Task: estimate the DFT (r2SCAN) result for the cubic ThB12 (211) surface [Fm-3m].
Answer: specific surface energy 2.74 J m⁻²

Q: What does DFT (r2SCAN) give for the monoclinic Ti2Si2O7 (31-1) surface [C2/m]?
A: The specific surface energy is 1.27 J m⁻².

Q: What does DFT (r2SCAN) give for the trigonal NiAuSn2 (01-11) surface [P-3m1] (non-spin-polarized)?
A: The specific surface energy is 1.05 J m⁻².

Task: estimate the DFT (r2SCAN) result for the tetragonal ZrPd6Tl (113) surface [P4/mmm].
Answer: specific surface energy 1.53 J m⁻²

Task: estimate the r2SCAN+rVV10 result for the orthorhombic YPdGa2 (041) surface [Cmcm].
Answer: specific surface energy 1.58 J m⁻²

Task: estimate the r2SCAN+rVV10 result for the C11b Zr2Pd (107) surface.
Answer: specific surface energy 2.04 J m⁻²

Task: estimate the r2SCAN+rVV10 result for the (101) surface of RbPdCd3 [Imma].
Answer: specific surface energy 0.56 J m⁻²

Q: What does DFT (r2SCAN) give for the (100) surface of Ba3ZnAl4 [Pmmn]?
A: The specific surface energy is 0.62 J m⁻².

Q: What does r2SCAN+rVV10 give for the monoclinic Ca3MoO6 (010) surface [P21/c]?
A: The specific surface energy is 1.23 J m⁻².

Q: What does r2SCAN+rVV10 give for the rhombohedral Ag2Te2Se (111) surface [R-3m]?
A: The specific surface energy is 0.41 J m⁻².

Task: estimate the DFT (r2SCAN) result for the orthorhombic La5Al2 (112) surface [Ibam].
Answer: specific surface energy 0.82 J m⁻²

Q: What does r2SCAN+rVV10 give for the tetragonal CuHgTe2 (114) surface [I-42d]?
A: The specific surface energy is 0.42 J m⁻².

Task: estimate the DFT (r2SCAN) result for the tetragonal ordered InAs0.5P0.5 (111) surface [P-4m2].
Answer: specific surface energy 0.83 J m⁻²

Task: estimate the DFT-PBEsol result for the tetragonal Tb2MgGe2 (201) surface [P4/mbm].
Answer: specific surface energy 1.29 J m⁻²

Task: estimate the r2SCAN+rVV10 result for the tetragonal Sc5TlGa2 (213) surface [I4/mcm].
Answer: specific surface energy 1.52 J m⁻²

Task: estimate the r2SCAN+D4 result for the monoclinic Sb3AsTe6 (001) surface [P21/m].
Answer: specific surface energy 0.19 J m⁻²

Q: What does DFT (r2SCAN) give for the hexagonal ScHf3Zr2 (10-12) surface [P-62m]?
A: The specific surface energy is 2.02 J m⁻².

Q: What does DFT (r2SCAN) give for the (10-10) surface of hexagonal WC [P-6m2]?
A: The specific surface energy is 3.97 J m⁻².
In experiments on WC (P-6m2), the mean surface energy is 2.8 J/m².

Q: What does DFT (r2SCAN) give for the tetragonal NdCo2B2 (103) surface [I4/mmm] (non-spin-polarized)?
A: The specific surface energy is 2.08 J m⁻².

Task: estimate the DFT (r2SCAN) result for the trigonal RhSi2O(PO4)3 (01-12) surface [P321].
Answer: specific surface energy 1.70 J m⁻²

Task: estimate the DFT (r2SCAN) result for the (011) surface of Ca2Pd3 [Cmce].
Answer: specific surface energy 1.02 J m⁻²

Q: What does DFT (r2SCAN) give for the (10-11) surface of Ni2Si3 [P63/mmc] (no spin)?
A: The specific surface energy is 1.76 J m⁻².

Task: estimate the DFT (r2SCAN) result for the tetragonal Sc2Ir5AlB2 (110) surface [P4/mbm].
Answer: specific surface energy 2.55 J m⁻²

Task: estimate the DFT (r2SCAN) result for the (001) surface of ScNi6Zn6 [Immm] (no spin).
Answer: specific surface energy 1.67 J m⁻²

Q: What does DFT-PBEsol give for the orthorhombic Mo4N3 (001) surface [Imm2]?
A: The specific surface energy is 2.65 J m⁻².

Q: What does r2SCAN+rVV10 give for the (203) surface of KAlSb4 [Pnma] (remark: may be polar)?
A: The specific surface energy is 0.58 J m⁻².

Task: estimate the r2SCAN+U result for the (02-27) surface of 12R-Rb2LiFeF6 [R-3m] (remark: may be polar).
Answer: specific surface energy 0.43 J m⁻²

Task: estimate the DFT (r2SCAN) result for the cubic LaPtSi (201) surface [P213].
Answer: specific surface energy 1.24 J m⁻²

Q: What does DFT (r2SCAN) give for the rhombohedral Y5Hf3N8 (01-12) surface [R-3m]?
A: The specific surface energy is 1.35 J m⁻².

Task: estimate the DFT (r2SCAN) result for the (310) surface of CdIn2Se2S2 [F-43m].
Answer: specific surface energy 0.49 J m⁻²

Task: estimate the DFT (r2SCAN) result for the (112) surface of ZrTi2S [Cmcm].
Answer: specific surface energy 1.95 J m⁻²

Q: What does DFT (r2SCAN) give for the (001) surface of Zr4N5 [C2/m]?
A: The specific surface energy is 1.42 J m⁻².